{"formula": "Hf₃PtS₄Te₄", "sg": "P2/m", "case": "neutral vacancy on the Te sublattice (V_Te) (site 2 of 2), 24-atom cell, from the pure elements", "xc": "rVV10", "formation energy [eV]": 2.30}
{"formula": "AgCu₄F₈", "sg": "C2/m", "case": "neutral Ag antisite on the Cu site (Ag_Cu) (site 1 of 2), 26-atom cell, from the pure elements", "xc": "hybrid DFT (HSE06)", "remark": "doubtful: it includes the strain energy of another functional's geometry", "formation energy [eV]": 0.33}
{"formula": "Co₅FeGa₂", "sg": "I4/mmm", "case": "neutral vacancy on the Fe sublattice (V_Fe), 32-atom cell, from the pure elements", "xc": "DFT (r2SCAN)", "formation energy [eV]": 2.54}
{"formula": "B₂CrO₆Zn", "sg": "R3̄", "case": "neutral vacancy on the B sublattice (V_B), 40-atom cell, from the pure elements", "xc": "DFT-PBEsol", "formation energy [eV]": 5.11}
{"formula": "MgLa2FeO6", "sg": "R-3", "case": "neutral Fe vacancy, 40-atom cell, from the pure elements", "xc": "DFT-PBEsol", "formation energy [eV]": 7.19}
{"formula": "NiSi₂TiV₂", "sg": "R3̄m", "case": "neutral vacancy on the Ni sublattice (v_Ni), 24-atom cell, from the pure elements", "xc": "DFT (r2SCAN)", "formation energy [eV]": 0.52}
{"formula": "VSiSb", "sg": "P4/nmm", "case": "neutral V vacancy, 24-atom cell, from the pure elements", "xc": "MS0", "remark": "doubtful: it includes the strain energy of another functional's geometry", "formation energy [eV]": 2.47}
{"formula": "Sr3InO", "sg": "Pmma", "case": "neutral In vacancy, 30-atom cell, from the pure elements", "xc": "MACE-MPA-0 (machine-learned potential)", "formation energy [eV]": 1.16}
{"formula": "W3Mo5N4", "sg": "Pmm2", "case": "neutral W vacancy (site 1 of 3), 24-atom cell, from the pure elements", "xc": "DFT (r2SCAN)", "formation energy [eV]": 0.57}
{"formula": "Al₂C₃Mo₂Ti₃", "sg": "R3m", "case": "neutral vacancy on the C sublattice (V_C) (site 3 of 3), 40-atom cell, from the pure elements", "xc": "DFT (r2SCAN)", "formation energy [eV]": 2.44}
{"formula": "Ga₃La₂Pt₄Si", "sg": "P4̄m2", "case": "neutral Pt antisite on the Ga site (Pt_Ga) (5-fold site), 30-atom cell, from the pure elements", "xc": "SevenNet-0 (machine-learned potential)", "formation energy [eV]": 0.69}
{"formula": "LaOAt", "case": "neutral O vacancy in a sheet, 24-atom cell, from the pure elements", "xc": "DFT-PBEsol", "formation energy [eV]": 6.64}
{"formula": "N₂TiZr₂", "sg": "C2/m", "case": "neutral vacancy on the Zr sublattice (V_Zr) (4-fold site), 30-atom cell, from the pure elements", "xc": "hybrid DFT (HSE06)", "remark": "doubtful: it includes the strain energy of another functional's geometry", "formation energy [eV]": 4.13}
{"formula": "Ti2NbRu6Al3", "sg": "P-3m1", "case": "neutral Al-on-Ti antisite, 36-atom cell, from the pure elements", "xc": "hybrid DFT (HSE06)", "remark": "doubtful: it includes the strain energy of another functional's geometry", "formation energy [eV]": 0.46}
{"formula": "Sr6CSeCl6", "sg": "P4/mmm", "case": "neutral C-on-Cl antisite (site 1 of 3), 28-atom cell, from the pure elements", "xc": "PET-OMat-S (machine-learned potential)", "formation energy [eV]": 7.62}
{"formula": "CdGaInO₄", "sg": "Cm", "case": "neutral vacancy on the O sublattice (V_O) (next to 1 Cd, 1 Ga and 2 In), 28-atom cell, from the pure elements", "xc": "DFT (r2SCAN)", "formation energy [eV]": 3.34}
{"formula": "BaIn₂IrPd", "sg": "P4/nmm", "case": "neutral In antisite on the Ir site (In_Ir), 30-atom cell, from the pure elements", "xc": "DFT-PBEsol", "formation energy [eV]": -0.16}
{"formula": "Pd₃Se₂Te₈Ti₂", "sg": "P3m1", "case": "neutral Te antisite on the Pd site (Te_Pd) (site 3 of 3), 45-atom cell, from the pure elements", "xc": "HSE06+D3(BJ)", "remark": "doubtful: it includes the strain energy of another functional's geometry", "formation energy [eV]": 1.28}
{"formula": "Cu₃Pt₄", "sg": "R3", "case": "neutral vacancy on the Pt sublattice (V_Pt) (site 1 of 2), 28-atom cell, Cu-rich", "xc": "PET-OMat-S (machine-learned potential)", "formation energy [eV]": 1.17}
{"formula": "La2PtAl3", "sg": "R-3m", "case": "neutral Pt vacancy, 24-atom cell, from the pure elements", "xc": "PET-MAD-S 1.6 (machine-learned potential)", "formation energy [eV]": 2.90}
{"formula": "GaIn₄N₆Sc", "sg": "Cm", "case": "neutral vacancy on the In sublattice (V_In) (site 1 of 4), 36-atom cell, from the pure elements", "xc": "hybrid DFT (HSE06)", "formation energy [eV]": 6.32}
{"formula": "In5GaP3As3", "sg": "Pm", "case": "neutral Ga-on-P antisite (site 2 of 3), 24-atom cell, from the pure elements", "xc": "r²SCAN+SOC", "remark": "doubtful", "formation energy [eV]": 2.10}
{"formula": "Lu₃Pd₄", "sg": "R3̄", "case": "neutral vacancy on the Pd sublattice (V_Pd) (site 2 of 3), 28-atom cell, Lu-rich", "xc": "hybrid DFT (HSE06)", "remark": "doubtful: it includes the strain energy of another functional's geometry", "formation energy [eV]": 0.13}
{"formula": "TaW2CrN4", "sg": "P1", "case": "neutral W vacancy (site 2 of 2), 32-atom cell, from the pure elements", "xc": "mBEEF", "remark": "doubtful: it includes the strain energy of another functional's geometry", "formation energy [eV]": -1.55}